Compound & Symmetry & Case & Theory & Remark & Result \\
\hline
SnGe2Si13 & Cm & neutral missing Si atom (site 3 of 9), 32-atom cell & PBEsol & - & mean radial shift ⟨Δr⟩ of the defect's first neighbours (negative if inward) -0.198 Å; largest atomic shift in the host crystal 0.314 Å \\
Al3PAsSb & C222 & - & HSE06 & - & calculated maximum gap around the Fermi energy 1.586 eV; calculated E_gap (HOMO-LUMO) 1.586 eV \\
MnP-type IrSi & Pnma & (010) surface, 9.7 Å film & r2SCAN & - & average distance from each atom to its closest neighbor 2.345 Å; distance between the top and bottom atomic planes of the slab 7.934 Å; closest atom–atom distance 2.307 Å \\
scheelite-type CaMoO4 & I41/a & Rh on the Ca site, 1 in 8 & HSE06 & - & cell parameter a 5.231 Å; c-axis length 11.36 Å; mean distance between the dopant and its 8 nearest neighbours 2.423 Å; relative variation of the volume per atom -1.206 % \\
Li2NiIn & F-43m & - & PBEsol & - & electronic density of states near the Fermi level (within about 0.4 eV) 0.454 states/eV per atom \\
SnGe4Se3Te2 & Cm & neutral missing Se atom (site 1 of 3), 30-atom cell, from the pure elements & AM05 & doubtful: it includes the strain energy of another functional's geometry & E_form 2.23 eV \\
TaMo3Se4Te4 & P1 & neutral Se vacancy (site 2 of 4), 24-atom cell & r2SCAN+rVV10 & - & electronic density of states near the Fermi level (within about 0.4 eV) 0.153 states/eV per atom \\
Ca3IrSn3 & P-1 & neutral N interstitial, 28-atom cell & AM05 & - & electronic density of states near the Fermi level (within about 0.4 eV) 0.457 states/eV per atom \\